Calculated properties

* Ga2Al8As5P5 (space group C2), Si on P's site: the study of a defect (r2SCAN, along one configuration coordinate) Huang-Rhys factor of the defect 2.9, width of the acceptor-related luminescence band at room temperature 0.20 eV
* triclinic Li5Ba6Cu5MgGe4Si2S24 (space group P1), P_S: the study of a defect (r2SCAN, along one configuration coordinate) Huang-Rhys factor of the defect 10.3
* rhombohedral CaMgAsI (space group R-3m), Li_Mg: the study of a defect (r2SCAN+rVV10, along one configuration coordinate) Huang-Rhys factor of the defect 12.2, width of the acceptor-related luminescence band at room temperature 0.35 eV
* triclinic Al16P8I13Br11 (space group P1), Te_I: the study of a defect (r2SCAN, along one configuration coordinate) Huang-Rhys factor of the defect 13.6, width of the acceptor-related luminescence band at room temperature 0.37 eV